Computed values

Task: estimate the LDA on r²SCAN+rVV10 geometries result for a free-standing (211) film of 3 cation layers cut from antipolar orthorhombic (Pbca) Hf0.5Zr0.5O2 (indexed on a 10.0 × 5.2 × 5.1 Å cell, Hf and Zr in alternate planes, bare) (remark: not checked against measurements).
Answer: E_surf (mean of both faces) 1.5 J m⁻², E_rel (reference: bulk monoclinic P21/c) 727.4 meV per cation, total energy of the corresponding bulk phase relative to the bulk m-phase (P21/c) 26.8 meV per cation and abs. face-to-face vacuum-level offset 0.01 eV

Task: estimate the one-shot HSE06 on r²SCAN+rVV10 orbitals and geometries result for a free-standing (010) film of 6 cation layers cut from antipolar orthorhombic (Pbca) ZrO2 (indexed on a 10.1 × 5.3 × 5.1 Å cell, at -3% biaxial strain, bare) (remark: not checked against measurements).
Answer: E_surf (mean of both faces, relative to the equally strained crystal) 1.7 J m⁻², energy with respect to strain-free monoclinic bulk (P21/c) 551.2 meV per cation and energy of the equally strained parent crystal relative to the unstrained bulk monoclinic (P21/c) phase 130.0 meV per cation

Q: What does r²SCAN+rVV10 give for an unsupported 6-cation-layer (010) slab cleaved from ferroelectric o-HfO2 (Pca21) (polar along c, each face carrying 4 H2O per 26 Å² surface cell) (remark: this method missed its lab check)?
A: The E_surf (mean of both faces, relative to the crystal and free H2O at 0 K) is -1.1 J m⁻² and the binding energy per adsorbed H2O relative to the pristine film (negative for favorable binding) is -1.388 eV.